First-principles data

HSE06 hybrid DFT run on Fe3InSn2 in P6/mmm (remark: not the ground state; doubtful) finished: elastic stiffness c44 = 32.45 GPa, Voigt-Reuss-Hill Poisson ratio ν_VRH = 0.235, longitudinal wave speed cL in a polycrystal = 4.255 km/s, polycrystalline transverse sound velocity = 2.504 km/s, θD^el = 308.1 K
PET-MAD-S 1.6 (machine-learned potential) run on Ga4CdP4S in R3m, #160 finished: elastic stiffness c44 = 35.48 GPa, Voigt-Reuss-Hill Poisson ratio ν_VRH = 0.260, longitudinal wave speed cL in a polycrystal = 5.488 km/s, polycrystalline transverse sound velocity = 3.124 km/s, θD^el = 374.2 K
r2SCAN meta-GGA run on tetragonal SiS2 finished: elastic stiffness c44 = 36.68 GPa, Voigt-Reuss-Hill Poisson ratio ν_VRH = 0.207, longitudinal wave speed cL in a polycrystal = 5.108 km/s, polycrystalline transverse sound velocity = 3.106 km/s, θD^el = 363.0 K
GGA-PBEsol run on CuAuK2Te2 in P-6m2, #187 finished: elastic stiffness c44 = 11.88 GPa, Voigt-Reuss-Hill Poisson ratio ν_VRH = 0.286, longitudinal wave speed cL in a polycrystal = 3.104 km/s, polycrystalline transverse sound velocity = 1.700 km/s, θD^el = 182.4 K
PET-OMat-S (machine-learned potential) run on Ti2NiTa in P4/mmm, #123 finished: elastic stiffness c44 = 77.67 GPa, Voigt-Reuss-Hill Poisson ratio ν_VRH = 0.347, longitudinal wave speed cL in a polycrystal = 4.950 km/s, polycrystalline transverse sound velocity = 2.393 km/s, θD^el = 320.3 K
PET-OMat-S (machine-learned potential) run on NbTiGeC in P-3m1, #164 finished: elastic stiffness c44 = 135.9 GPa, Voigt-Reuss-Hill Poisson ratio ν_VRH = 0.254, longitudinal wave speed cL in a polycrystal = 6.706 km/s, polycrystalline transverse sound velocity = 3.849 km/s, θD^el = 528.0 K
r2SCAN meta-GGA run on Ca2MgNBi in P4/mmm, #123 finished: elastic stiffness c44 = 66.64 GPa, Voigt-Reuss-Hill Poisson ratio ν_VRH = 0.175, longitudinal wave speed cL in a polycrystal = 5.170 km/s, polycrystalline transverse sound velocity = 3.246 km/s, θD^el = 383.9 K
PET-OMAD-S (machine-learned potential) run on Ga3Al5As4Bi4 in R3m, #160 finished: elastic stiffness c44 = 22.73 GPa, Voigt-Reuss-Hill Poisson ratio ν_VRH = 0.293, longitudinal wave speed cL in a polycrystal = 3.807 km/s, polycrystalline transverse sound velocity = 2.059 km/s, θD^el = 227.7 K
PET-OMat-S (machine-learned potential) run on Zr4GeSi in I422, #97 finished: elastic stiffness c44 = 101.3 GPa, Voigt-Reuss-Hill Poisson ratio ν_VRH = 0.214, longitudinal wave speed cL in a polycrystal = 6.034 km/s, polycrystalline transverse sound velocity = 3.639 km/s, θD^el = 442.7 K
PET-OMAD-S (machine-learned potential) run on YZnCa2 in P4mm, #99 finished: elastic stiffness c44 = 20.38 GPa, Voigt-Reuss-Hill Poisson ratio ν_VRH = 0.240, longitudinal wave speed cL in a polycrystal = 4.029 km/s, polycrystalline transverse sound velocity = 2.357 km/s, θD^el = 250.0 K
rigid-ion Morse (force field) run on Mg4GeSiO8 in P3m1, #156 finished: elastic stiffness c44 = 59.35 GPa, Voigt-Reuss-Hill Poisson ratio ν_VRH = 0.304, longitudinal wave speed cL in a polycrystal = 7.094 km/s, polycrystalline transverse sound velocity = 3.762 km/s, θD^el = 561.3 K
SevenNet-0 (machine-learned potential) run on CuCaSr2 in P4mm, #99 finished: elastic stiffness c44 = 6.91 GPa, Voigt-Reuss-Hill Poisson ratio ν_VRH = 0.321, longitudinal wave speed cL in a polycrystal = 3.186 km/s, polycrystalline transverse sound velocity = 1.638 km/s, θD^el = 164.9 K